Computed values

Task: estimate the ωB97M-V//ωB97X-D3(BJ) result for O⁺ fragment ion production via e⁻ + SO2H2 → S(O)H2 + O⁺ + 2e⁻ in the gas phase (remark: not checked against measurements).
Answer: minimum energy thermochemically required for the reaction at 0 K 18.08 eV

Q: What does CCSD(T)//ωB97X-D3(BJ) give for ion-pair dissociation of gaseous Ga(SiH3) into Ga⁺ and SiH3⁻ by electron impact (remark: not checked against measurements)?
A: The minimum energy thermochemically required for the reaction at 0 K is 6.84 eV.

Q: What does ωB97M-V//ωB97X-D3(BJ) give for F⁺ fragment ion production via e⁻ + NiF2 → NiF + F⁺ + 2e⁻ in the gas phase (remark: not checked against measurements)?
A: The minimum energy thermochemically required for the reaction at 0 K is 22.45 eV.

Task: estimate the PBE0-D3(BJ)//ωB97X-D3(BJ) result for the gas-phase dipolar dissociation e⁻ + NbCl5(NH3) → NbCl5⁻ + NH3⁺ + e⁻ (remark: not checked against measurements).
Answer: minimum energy thermochemically required for the reaction at 0 K 7.93 eV

Task: estimate the B2GP-PLYP-D3(BJ)//ωB97X-D3(BJ) result for the dissociative attachment process e + SiFBr3 → Br + SiFBr2⁻ in the gas phase (remark: not checked against measurements).
Answer: minimum energy thermochemically required for the reaction at 0 K 0.98 eV

Q: What does PBE0-D3(BJ)//ωB97X-D3(BJ) give for the gas-phase dissociative electron attachment e⁻ + SnMe3(OPh) → SnMe3⁻ + OPh (remark: not checked against measurements)?
A: The minimum energy thermochemically required for the reaction at 0 K is 1.34 eV.

Q: What does ωB97M-V//ωB97X-D3(BJ) give for CBrI2⁺ formation from gas-phase CHBrI2 (e⁻ + CHBrI2 → CBrI2⁺ + H + 2e⁻)?
A: The minimum energy thermochemically required for the reaction at 0 K is 11.52 eV.

Q: What does PBE0-D3(BJ)//ωB97X-D3(BJ) give for the gas-phase ion-pair formation e⁻ + ZrOCl2 → ZrOCl⁺ + Cl⁻ + e⁻ (remark: not checked against measurements)?
A: The minimum energy thermochemically required for the reaction at 0 K is 8.68 eV.

Q: What does CCSD(T)//ωB97X-D3(BJ) give for the electron-induced heterolysis Sb(CF3)Cl2 → SbCl2⁺ + CF3⁻ in the gas phase (remark: not checked against measurements)?
A: The minimum energy thermochemically required for the reaction at 0 K is 8.80 eV.

Task: estimate the r2SCAN-D4//ωB97X-D3(BJ) result for the gas-phase ion-pair formation e⁻ + HfCp(NMe2) → Hf(NMe2)⁺ + Cp⁻ + e⁻ (remark: not checked against measurements).
Answer: minimum energy thermochemically required for the reaction at 0 K 8.36 eV

Task: estimate the ωB97M-V//ωB97X-D3(BJ) result for the gas-phase electron-impact dissociative ionization GeH(OH)3 + e⁻ → OH⁺ + GeH(OH)2 + 2e⁻ (remark: not checked against measurements).
Answer: minimum energy thermochemically required for the reaction at 0 K 17.44 eV

Q: What does r2SCAN-D4//ωB97X-D3(BJ) give for the gas-phase dissociative electron attachment e⁻ + SnMe3(CH2tBu) → SnMe2(CH2tBu) + CH3⁻ (remark: not checked against measurements)?
A: The minimum energy thermochemically required for the reaction at 0 K is 2.79 eV.

Q: What does ωB97M-V//ωB97X-D3(BJ) give for the gas-phase reaction e + SiH3(NiPr2) → SiH3 + NiPr2⁺ + 2e with rearrangement of the cation (remark: not checked against measurements)?
A: The minimum energy thermochemically required for the reaction at 0 K is 8.88 eV.

Q: What does B2GP-PLYP-D3(BJ)//ωB97X-D3(BJ) give for the gas-phase dissociative ionization e⁻ + ZrCp2Cl2 → ZrCpCl2 + Cp⁺ + 2 e⁻ (remark: not checked against measurements)?
A: The minimum energy thermochemically required for the reaction at 0 K is 12.17 eV.

Task: estimate the PBE0-D3(BJ)//ωB97X-D3(BJ) result for dissociative ionization of gaseous Sc(SH) to Sc + SH⁺ + 2 e⁻ by electron impact (remark: not checked against measurements; a ground state's spin is unsure).
Answer: minimum energy thermochemically required for the reaction at 0 K 13.71 eV

Q: What does PBE0-D3(BJ)//ωB97X-D3(BJ) give for the gas-phase dissociative ionization e⁻ + Ni(CO)2(NCMe) → Ni(CO)(NCMe) + CO⁺ + 2 e⁻ (NCMe: acetonitrile) (remark: not checked against measurements)?
A: The minimum energy thermochemically required for the reaction at 0 K is 15.23 eV.